Computed values

crystal & space group & method & remark & mixing energy relative to AlN and AlAs in the Fm3̄m structure [meV atom⁻¹] \\
\hline
Al₄As₃N & #221 & DFT (r2SCAN) & doubtful: the cell and its end members may not have kept one structure & 538.3 \\